Computed values

6-atom Ir cluster on clean beta-phase Si3N4(0001), most stable flat-lying geometry by r2SCAN+rVV10 (remark: the surface is metastable, as it has a lower form) -> shortest Ir-Ir distance in the cluster 2.43 angstrom, min. distance to a surface nitrogen atom 1.93 angstrom, net Bader charge of the cluster -1.23 e, net Hirshfeld spin moment of the cluster 3.5 Bohr magnetons, E_adh, frozen free-cluster reference (positive = bound) 24.51 eV